An O atom (bonded to 1 In, 1 Ga and 1 Zn; 3.62 Å from the defect) at interstitial H (charge +1; as a hydroxyl; nearest metals Zn at 2.5 Å, In at 2.5 Å, Zn at 2.8 Å, In at 2.8 Å and Zn at 2.8 Å) in amorphous In-Ga-Zn oxide (In:Ga:Zn = 1:3:6) was studied in r²SCAN (remark: such values missed their lab check; a learned potential made the glass), where its ¹⁷O QCC (C_Q) equals 4.06 MHz and its asymmetry η_Q of the quadrupole coupling tensor equals 0.70. The complex formed by a substitutional silicon dopant and a substitutional boron dopant in cubic C (Fd-3m) (most stable configuration of each charge state) was studied in r²SCAN (remark: the pair may not be bound), where its acceptor ionization energy (-/0) equals 1.09 eV, its pressure coefficient of ε(0/-1) − E_V equals 2 meV/GPa and its pressure coefficient of E_C − ε(0/-1) equals 3 meV/GPa. the gas-phase ion-pair dissociation e⁻ + CClI2 → CClI⁺ + I⁻ + e⁻ was studied in CCSD(T)//ωB97X-D3(BJ) (remark: not checked against measurements), where its thermochemical reaction threshold ΔE(0 K) equals 7.36 eV. Within r²SCAN, an O vacancy with added H near the interface of amorphous Al2O3 on bixbyite In2O3(001) (7.3 Å into the bixbyite In2O3 from interface 1) (remark: one site in one model; the passivant doesn't stay bonded at the defect; not checked against measurements) is found to have an energy gain on capture of a free H atom (positive if bound) without change of the charge state +2 of 1.89 eV. Within r²SCAN, amorphous Ni50Ta50 with one added Al atom (optimized from starting points in the largest free-volume pockets, avg. over sites) (remark: a learned potential made the glass) is found to have an Al Bader charge in the transition state for the lowest-barrier migration hop of 1.22 e, a Bader volume of Al at the saddle point of the lowest-barrier hop of 8.5 Å³, a magnetic moment of Al at the easiest hop's saddle of 0.0 μ_B and an Al nearest-neighbor distance in the transition state of the easiest hop of 2.33 Å. Within r2SCAN+rVV10, a C atom (in C8H26N4Zr; bonded to 3 H and N; one of 8 alike) of reacted Zr(NMe2)4 (turned into C8H26N4Zr (with H2 from the slab, on O)) on SiO2 (amorphous, 4.1 surface OH per nm²) (areal coverage of 0.69 per square nanometer) (remark: one small patch, and a learned potential made the glass; the surface is metastable, as it has a lower form; other products may be lower) is found to have a smallest bonded C–H distance of 1.09 Å, a max. C-H bond distance of 1.10 Å, a C-N bond distance of 1.44 Å and a z coordinate relative to the highest non-hydrogen atom of the slab without adsorbate of 2.9 Å. Within HSE06-D3(BJ)//r2SCAN+rVV10, the reaction O-H* + RuO4 → O-RuO3(OH)* on amorphous Ta2O5 with 4.7 OH per nm² (1.27 nm² cell) (remark: r2SCAN+rVV10 missed its lab check on barriers; a lower path may exist; one patch of a glass that a learned potential made; the slab has a lower form) is found to have an E_TS − E_IS, with the adsorbed state as initial state (IS) of 1.91 eV and a TS energy relative to separated reactants of 1.07 eV. Zinc-site platinum in rhombohedral ZnInGaO4 (R3m) was studied in HSE06 (remark: a further charge may be stable; a charge may not be stable), where its q_max (stable charge states) equals 3 e.